Mo-O hydrolysis TS in water, MoO2(OH)-OMoO2OH cluster model of MoO3, 4 further explicit waters, in pure water, hydrolysis; at this point: Mo-O breaks; ωB97M-V/SMD//B3LYP-D4; Wiberg index of the scissile Mo–O bond to the leaving group: 0.04; IAO atomic charge at the Mo centre: 1.93 e; IAO atomic charge on the departing O atom: -0.76 e
intermediate minimum along the reaction coordinate for Mo–O scission by HF in the water-solvated MoO3 model cluster MoO2(OH)-OMoO2OH, 2 further explicit waters, etchant at 1 mol/L, a path on which the metal first binds the new group; at this point: with the bond whole and a new group other than water on the metal; ωB97M-V/SMD//B3LYP-D4; Wiberg index of the scissile Mo–O bond to the leaving group: 0.66; IAO atomic charge at the Mo centre: 1.92 e; IAO atomic charge on the departing O atom: -0.80 e; Mo–F Wiberg index for the newly created bond: 0.58